Computed values

compound & symmetry & functional & mass density [g/cm³] & formation energy ΔE$_{cp}$ relative to the most competing phases [meV atom⁻¹] & cohesive energy [eV atom⁻¹] & electronic density of states at the Fermi level N(E$_F$) [per eV per atom] \\
\hline
monoclinic Ti$_3$NbO$_8$ & P2/m, #10 & DFT (r2SCAN) & 4.69 & 15 & 6.78 & 0.39 \\
rhombohedral Hf$_4$N$_3$ & R$\bar{3}$m, #166 & DFT (r2SCAN) & 13.54 & 55 & 7.33 & 0.26 \\
monoclinic Co$_3$Ge$_4$ & C2/m, #12 & DFT (r2SCAN) & 7.90 & 76 & 4.24 & 0.52 \\
triclinic Ca$_8$In$_3$ & P$\bar{1}$, #2 & DFT (r2SCAN) & 3.01 & -10 & 2.59 & 0.32 \\